First-principles data

At the r2SCAN on HSE06 geometries level, Ag on Zn's site next to Na on Zn's site in wurtzite ZnO (P63mc) (charge 0, spin 1, about Cs symmetry, nucleus: Na with 4 O at 2.17 to 2.24 Å, part of the defect, 3.2 Å from the atom with the most spin) (remark: the isotropic part lacks core polarization) shows an isotropic ²³Na hyperfine coupling a of -1.70 MHz and an axial ²³Na hyperfine coupling b (A∥ = a + 2b) of 0.42 MHz.
At the DD-PBE0 on HSE06 geometries level, substitutional Pt paired with interstitial Na (Pt_{Si}–Naᵢ) in silicon (charge 0, spin 1/2, about C1 symmetry, nucleus: Na with 9 Si at 2.51 to 2.83 Å and 1 Pt at 2.67 Å, part of the defect, 2.67 Å from the atom with the most spin) (remark: the ground state is unsure; the isotropic part lacks core polarization) shows an isotropic ²³Na hyperfine coupling a of -0.25 MHz and an axial ²³Na hyperfine coupling b (A∥ = a + 2b) of 0.45 MHz.
At the hybrid DFT (HSE06) level, N at the O position paired with interstitial Na (N_{O}–Naᵢ) in α-quartz silica (charge -1, spin 1/2, about C1 symmetry, nucleus: Na with 3 O at 2.25 to 2.27 Å and 1 N at 2.28 Å, part of the defect, 2.8 Å from the atom with the most spin) (remark: this charge is never the stable one; the isotropic part lacks core polarization) shows an isotropic ²³Na hyperfine coupling a of 103 MHz and an axial ²³Na hyperfine coupling b (A∥ = a + 2b) of 8.05 MHz.